[DSH] KMgCuSe₂ (P2/c), under 6 GPa: calculated electronic band gap = 3.8 eV
[r2SCAN] InAl₇N₅AsP₂ (Pm), +2% strain applied along the [010] axis (remark: without LO-TO splitting): highest optical phonon frequency at Γ = 726 1/cm
[r2SCAN] NbMoCN (R3m): V/N = 11 Å³ per atom
[PBEsol] InGa₃P₃Sb (R3m), +1% equibiaxial strain in (0001): strain energy = 2.112 meV per atom, mean in-plane stress (negative in compression) = 1.421 GPa